* the reaction MoO2I2* → MoO2I* + I* on Mo(110) precovered with 10.7 NH per nm², 1.12 nm² cell: RPBE//rev-vdW-DF2 (remark: the layer rearranges into a higher form than its reference, and a lower one may exist) E<sub>a</sub> from the adsorbed reactant 0.73 eV, transition-state energy relative to the gas-phase reactant 0.01 eV, E<sub>TS</sub>(covered) − E<sub>TS</sub>(clean), both relative to the gas phase 3.70 eV
* bare C54-TiSi2(001), surface Ti atom (bonded to 8 Si, and to Br of the adsorbate; 0.1 Å above the adsorbate-free surface's top heavy atom; one of 2 alike) beside intact adsorbed TiBr4, coverage 0.64 per nm²: r²SCAN on r²SCAN+rVV10 geometries (remark: the thin slab distorts; the surface is metastable, as it has a lower form; partly dissociated, with a bond stretched by over 18%) Bader atomic charge q(Ti) in the electronic ground state 1.31 e, Bader charge on Ti in the core-hole state, including the charge of the hole 0.91 e
* hafnium silicate (space group I4<sub>1</sub>/amd), P<sub>Si</sub>-V<sub>Hf</sub> associate, charge 0, spin 1/2, about C1 symmetry, nucleus: Si with 4 O at 1.61 to 1.70 Å, 1.7 Å from the atom with the most spin: HSE06 (remark: this charge is never the stable one; the isotropic part lacks core polarization) Fermi-contact hyperfine coupling a for silicon-29 32.9 MHz, anisotropic HF interaction constant b for ²⁹Si (defined by A∥ = a + 2b) -0.99 MHz
* germanium, Tc<sub>Ge</sub> center, net magnetization 1 μB (q = 0), 0 μB (q = -1): DD-r²SCAN (remark: such values missed their lab check) classical (Franck-Condon) emission energy for radiative electron capture at charge 0 0.59 eV, E<sub>opt</sub> (vertical), electron photoionization to the conduction band from charge -1 0.70 eV, vertical hole photoionization energy of the defect in charge state 0 0.12 eV
* a-SiO<sub>2</sub> with OH:Si = 1:6 (Si<sub>36</sub>O<sub>75</sub>H<sub>6</sub> cell), reaction Si-OH + CH3OH → Si-OCH3 + H2O of one molecule with one Si-OH bond, local geometry of one 1.61 Å bond selected for an energetically low transition state: target Si linked to 4 O, outgoing O to 1 H and 1 Si at 120° relative to the reacting bond: transition-state theory on r²SCAN+rVV10 (remark: not checked against measurements; the glass is a bond-switching model; no tunnelling or back reaction) log10 prefactor (s⁻¹, incl. ZPE term, 25 °C) 14.4, base-10 logarithm of the unimolecular rate constant in s⁻¹ for reaction of the pre-reactive complex at 400 °C 6.7, base-10 logarithm of the per-bond reaction rate in s⁻¹ under equilibrium with the gas phase (p = 1 bar, T = 400 °C) 0.6, log10 prefactor (s⁻¹, incl. ZPE term, 400 °C) 13.6, base-10 logarithm of the unimolecular rate constant in s⁻¹ for reaction of the pre-reactive complex at 900 °C 9.4, base-10 logarithm of the per-bond reaction rate in s⁻¹ under equilibrium with the gas phase (p = 1 bar, T = 900 °C) 2.2
* oxygen vacancy with added hydrogen near the interface between Si<sub>4</sub>O<sub>5</sub>N<sub>2</sub> and (001) silicon, z = 4.7 Å into amorphous Si<sub>4</sub>O<sub>5</sub>N<sub>2</sub>, with z = 0 at interface 1: HSE06 (remark: one site in one model; one charge is only metastable; the passivant doesn't stay bonded at the defect; the defect moves or rebonds away from this site; its rebonding leaves an atom further out short of a bond; its depth differs with its charge; this method missed its lab check) Fermi energy relative to the Si VBM at which charge states +3 and +2 are equally stable -0.71 eV, Fermi energy relative to the Si VBM at which charge states +3 and +1 are equally stable -1.01 eV, Fermi energy relative to the Si VBM at which charge states +2 and +1 are equally stable -1.30 eV
* one F atom replacing one O atom in a-InGaZnO<sub>4</sub> at a reduced density of 5.24 g/cm³, O site with d(O–Ga) = 1.82 Å and d(O–In) = 2.15, 2.19 Å in the defect-free cell: HSE06 (remark: a learned potential made the glass; not checked against measurements; one site in one model) Fermi level, counted upwards from the conduction band minimum, at which the ion takes two electrons and parts into a neutral O vacancy and a distant ion (charge +1) 0.57 eV
* amorphous SiOₓ with x = 1.75 (modelled as Si40O70), one N2 molecule, at one cell's bottleneck, in a ring of 7 Si and 6 O atoms, centred 2.13 Å from the nearest atom of the undisturbed glass, closest contact N to O 2.56 Å: r²SCAN+rVV10 (remark: not checked against measurements; the glass is a bond-switching model) permeation barrier (highest point on the lowest-barrier path through the glass, relative to the free gas) 1.17 eV, percolation barrier for diffusion through the glass, measured from the deepest site 1.50 eV, zero-point energy correction to the permeation barrier 0.06 eV
* IrO2 (space group P42/mnm), La on Ir's site, rich limits set by the pure elements or spontaneous vacancies, ignoring other compounds: RPBE on r²SCAN geometries (remark: not checked against measurements) dissolution energy of La from bulk La (Ir-rich) -4.11 eV, dissolution energy of La from bulk La (O-rich) -5.94 eV
* OH-terminated 4H-SiC(0001) (one OH per surface Si atom), band of the bend of OH bonded to Mo and Si (the higher in wavenumber of 2 such; one mode per cell) at the reacting site after the step O-H* + MoO2Cl2 → O-MoO2Cl* + HCl, cell area 1.0 nm²: rev-vdW-DF2 (remark: an idealized termination; the product may have lower forms) vibrational frequency in the harmonic approximation 1057 1/cm
* amorphous InZnO_x (In/Zn = 5/1), O atom (bonded to 2 In and 2 Zn; to 3 In and 1 Zn without the defect; 2.73 Å from the defect) at interstitial H (charge -1; as H on metal; nearest metals In at 1.9 Å, In at 1.9 Å, In at 2.3 Å, In at 3.0 Å and Zn at 3.6 Å): r²SCAN (remark: such values missed their lab check; a learned potential made the glass; usually not the lowest form at this charge) C_Q(¹⁷O) -2.82 MHz, EFG tensor asymmetry 0.80
* one additional Y atom in an amorphous SiOₓ network with x = 1.5, defect charge +2, E<sub>F</sub> at mid-gap, mean over cells (lowest-energy site in each): DD-PBE0 on r²SCAN geometries (remark: not checked against measurements; the glass is a bond-switching model; the glass settled further in some cells; charge or spin leaves the guest in some cells) E<sub>sol</sub> (ref. free Y atom) -2.68 eV
* the reaction RhCl(CO)2* → Rh(CO)2* + Cl* on Si-terminated MnP-type RhSi(011) (axes b < a < c) precovered with 3.8 N(CH3)2 per nm², 1.58 nm² cell: harmonic transition-state theory on RPBE//rev-vdW-DF2 (remark: the saddle has no imaginary mode on a rigid slab; may be too fast, as any rise to the separated fragments isn't counted) 200 °C forward rate constant, log10(k/s⁻¹) 11.0, 300 °C forward rate constant, log10(k/s⁻¹) 11.4, 400 °C forward rate constant, log10(k/s⁻¹) 11.6, decadic logarithm of the reactive sticking coefficient at 300 °C in the absence of blocking by the layer -1.0
* V_O defect in the interface region of HfO<sub>2</sub> on Ge(001), 0.4 Å into the amorphous HfO2 from interface 1, the upper (001) face of Ge against HfO2, at a site bonded to 2 Ge + 1 Hf: HSE06 (remark: one site in one model; includes a wider rearrangement of the stack; the carrier is trapped on other atoms nearby; this method missed its lab check) spacing of the (q/q−1) and (q+1/q) charge transition levels, U_eff = ε(q/q−1) − ε(q+1/q), at q = 0 1.24 eV
* orthorhombic (Pca2_1) Hf<sub>0.5</sub>Zr<sub>0.5</sub>O<sub>2</sub>(111) ferroelectric capacitor with Ru(0001) electrodes at zero bias, 6 cation planes thick, ordered alloy, hcp Ru strained to fit the film, abrupt single-domain model, polarization counted from cubic fluorite, with Nb in place of the metal of the electrode's first plane at its top interface, polarized away from the top interface, at the interface that the polarization points toward: r²SCAN+rVV10 (remark: not checked against measurements) distance along the interface normal from the film's last cations to the 1st electrode layer 2.75 Å, out-of-plane buckling of the electrode's atomic layer adjacent to the film 0.15 Å, Bader charge summed over the near half of the electrode, per interface area -0.96 e/nm², average Bader charge of the film's outermost O atoms -1.27 e, maximum O–cation rumpling at the film's termination (positive for O outward) 0.75 Å
* Mg_Al near the a-Al<sub>2</sub>O<sub>3</sub>/a-InGa<sub>3</sub>Zn<sub>2</sub>O<sub>8</sub> interface, z = 0.0 Å into a-InGa<sub>3</sub>Zn<sub>2</sub>O<sub>8</sub> (z = 0 at interface 1), bonding neighbors: 5 O: TASK (remark: one site in one model; involves a charge at which the stack's own anions bond to each other; the same calculation in HSE06 missed its lab check) spacing of the (q/q−1) and (q+1/q) charge transition levels, U_eff = ε(q/q−1) − ε(q+1/q), at q = 0 0.18 eV
* amorphous In-Zn oxide (In:Zn = 1:5), O atom (bonded to 3 In and 1 Zn; 3.55 Å from the defect) at an O vacancy (charge 0; the missing O was bonded to 1 In and 3 Zn; nearest metals Zn at 1.7 Å, In at 1.8 Å, Zn at 2.1 Å, Zn at 2.2 Å and Zn at 3.2 Å): HSE06 on r²SCAN geometries (remark: such values missed their lab check; a learned potential made the glass; includes a lasting rearrangement of the glass) C_Q(¹⁷O) 1.96 MHz
* amorphous In-Ga-Zn oxide (In:Ga:Zn = 2:1:2), H atom (neighbours Zn at 1.70 Å (which has 3 O), Zn at 1.71 Å (3 O); nearest O at 2.62 and 2.65 Å) at an O vacancy with one H 2.3 Å away (charge -1; as H on metal; the missing O was bonded to 2 In and 1 Zn; the metals nearest to the vacant site are In at 1.6 Å, In at 1.8 Å, Zn at 2.3 Å, Zn at 2.8 Å and Zn at 3.3 Å): r²SCAN (remark: such values missed their lab check, which had only other elements; a learned potential made the glass; metals trap two of the electrons, and in HSE06 such forms are almost never as stable as charge +1) ²H NMR quadrupolar coupling parameter C_Q 0.051 MHz, EFG tensor asymmetry 0.58
* monoclinic hafnia (space group P2<sub>1</sub>/c), Sn<sub>Hf</sub>-W<sub>Hf</sub> associate, charge 0, spin 1, about C1 symmetry, nucleus: Hf with 7 O at 2.04 to 2.25 Å, 3.41 Å from the atom with the most spin: HSE06 (remark: hardly checked against measurements for such a metal; the isotropic part lacks core polarization) A<sub>iso</sub>(¹⁷⁷Hf) 5.84 MHz, axial part (A∥ − A<sub>iso</sub>)/2 of the ¹⁷⁷Hf hyperfine tensor 0.21 MHz
* reaction Ru(CH3C(O)CC(CH3)O)(acac)* → Ru(acac)* + CH3C(O)CC(CH3)O* on Al-terminated RuAl(100), acac: acetylacetonate: rev-vdW-DF2 stretched Ru-O bond length in the TS geometry (bond breaking) 3.77 Å, imaginary frequency of the transition state (magnitude, rigid slab) 110 1/cm, q<sub>Bader</sub>(ads) at the TS -4.33 e
* bare wurtzite ZnO(10-10), ordered monolayer of the amine C8H19N (R-NH2 → RNH2*, R = octyl), 3.98 molecules per nm², 2 per cell: BEEF-vdW on rev-vdW-DF2 geometries (remark: not checked against measurements) per-molecule reaction energy ΔE<sub>r</sub> (from the uncoated surface and gaseous reactant, ΔE<sub>r</sub> < 0 favorable) -1.55 eV
* P21/c monoclinic Hf<sub>0.5</sub>Zr<sub>0.5</sub>O<sub>2</sub> with cation-site Sc (3.12%) and anion-site H (1.56%), 0 GPa, Zr<sub>16</sub>Hf<sub>15</sub>ScO<sub>63</sub>H quasirandom supercell, single configuration: GGA-PBEsol (remark: not checked against measurements) ΔE relative to the polar Pca2_1 phase -57.9 meV per formula unit
* SiO2 (space group P41212), α-cristobalite structure, in tension along [110], other stresses relaxed: r²SCAN volumetric strain at a tensile strain of 1% 1.3 %, volumetric strain at a tensile strain of 2.5% 2.9 %, volumetric strain at a tensile strain of 5% 6.2 %
* bare Rh(111), band of the bend of CH bonded to two C and Ru (the 5th highest in wavenumber of 6 such; 2 modes per cell) at the reacting site after the step RuCp2 → Ru(C5H5)* + C5H5*, 1.0 nm² cell: rev-vdW-DF2 (remark: not checked against measurements; the product may have lower forms) IR intensity per cell from the dynamic dipole normal to the surface 0.1 km/mol